HSE06//r2SCAN+rVV10 predicts that the removal of one surface atom as SiF(g) on Si0.5Ge0.5(100)-(2×1), with one Cl on each dimer atom, after replacing 0.8 Cl per nm² by F (1.23 nm² cell) (remark: not checked against measurements; an upper bound; one random arrangement of the alloy) has a ΔE_rem (minimum over sites found, any ligands supplied by the surface) of 5.45 eV. r2SCAN on HSE06 geometries predicts that W on Hf's site in monoclinic HfO2 [P21/c] (charge 0, spin 1, about C1 symmetry, nucleus: W with 7 O at 2.02 to 2.19 Å, part of the defect and with the most spin) (remark: transition-metal guests' couplings missed their lab check; the orbital term is left out, and may be large; the isotropic part lacks core polarization; in a test radical the isotropic part was over 25% off the all-electron value) has an anisotropic ¹⁸³W hyperfine coupling constant b (A∥ = a + 2b) of 8.50 MHz. r2SCAN predicts that an isolated 1.21 nm thick (110) slab of cubic NiAl (nickel monoaluminide) [#221] (number of atomic layers N = 6) has a relaxed interlayer distance between layers 1 and 2 from the top of 2.014 Å, a relaxed interlayer distance between layers 2 and 3 from the top of 2.016 Å and a relaxed interlayer distance between layers 3 and 4 from the top of 2.032 Å. rev-vdW-DF2 predicts that Al(CH3)3I* dissociation to Al(CH3)3* + I* at the (111) surface of molybdenum has a TS Al···I distance (bond cleavage) of 3.31 Å, a transition-state imaginary-mode wavenumber with immobile slab atoms, sign dropped of 44 1/cm, a Bader charge on the adsorbate in the transition state (net) of -0.61 e and a zero-point energy contribution to the forward activation barrier of 0.00 eV.